Calculated properties

Ga_i near the amorphous SiO2/amorphous InGaZnO4 interface, model 2, 2.3 Å deep in the amorphous SiO2 measured from interface #2, number of O bonds 4 for charge +3 e and 1 for charge +1 e by TASK (remark: one site in one model; a metastable level in HSE06; not converged with the cell's size; its depth differs with its charge; the same calculation in HSE06 missed its lab check) => (+3/+2) charge transition level above the VBM of amorphous InGaZnO4 1.77 eV